Calculated properties

formula & symmetry & case & method & remark & relative lowering of the 300 K lattice thermal conductivity [%] & increase in inverse thermal conductivity at room temperature [m K/kW] \\
\hline
rutile GeO2 & P42/mnm & C on O's site, charge -1, 1 unpaired electron, no free-carrier scattering, 1e20 defects/cm³, averaged over directions & HSE06 (partly with r2SCAN force constants) + T-matrix and Boltzmann transport & the same calculation in r2SCAN missed its lab check on dopants that give free carriers; the defect's scattering is probably a little low; leaves out scattering by the defect's spin or reorientation & 8.1 & 1.7 \\
β-Ga2O3 & C2/m & Mn on Ga's site, octahedral Ga site, neutral, 4 unpaired electrons, 1e20 defects/cm³, averaged over directions & HSE06 (partly with r2SCAN force constants) + T-matrix and Boltzmann transport & the same calculation in r2SCAN missed its lab check; leaves out scattering by the defect's spin or reorientation; probably a little high, from the phonon mesh & 4.3 & 2.8 \\
4H-carborundum & - & As_i center, 4H, q = 0, 1 unpaired electron, 1×10²⁰ cm⁻³, averaged over crystal directions & r2SCAN + T-matrix and Boltzmann transport & this method missed its lab check; leaves out scattering by the defect's spin or reorientation & 67 & 4.7 \\
zinc-blende aluminium arsenide & #216 & F_i center, defects of charge -1 at 1 × 10²⁰ cm⁻³, no scattering by free electrons or holes & PBEsol (partly with r2SCAN force constants) + T-matrix and Boltzmann transport & the same calculation in r2SCAN missed its lab check on dopants that give free carriers; the defect's scattering is probably a little low & 51 & 15 \\
C & Fd-3m & Mo on C's site, charge +2, Mo relaxed off the site, no free-carrier scattering, 1e20 defects/cm³ & HSE06 (partly with r2SCAN force constants) + T-matrix and Boltzmann transport & the same calculation in r2SCAN missed its lab check on dopants that give free carriers; from a small supercell, whose images affect the defect strongly & 83 & 1.9 \\
ZnInGaO4 & R3m & Co on In's site, ordered model, charge +1, 1 unpaired electron, no free-carrier scattering, 1e20 defects/cm³, averaged over directions & r2SCAN + T-matrix and Boltzmann transport & this method missed its lab check on dopants that give free carriers; the defect's scattering is probably a little low; leaves out scattering by the defect's spin or reorientation; the change in the bonds probably reaches beyond the atoms calculated; the real, disordered material conducts heat much less well; probably a little high, from the phonon mesh & 11 & 5.1 \\
AlSb (aluminium antimonide) & #216 & P_Al center, charge state +1, 1 unpaired electron, free-carrier scattering neglected, defect concentration 1 × 10²⁰ cm⁻³ & r2SCAN + T-matrix and Boltzmann transport & this method missed its lab check on dopants that give free carriers; the defect's scattering is probably a little low; leaves out scattering by the defect's spin or reorientation & 60 & 24 \\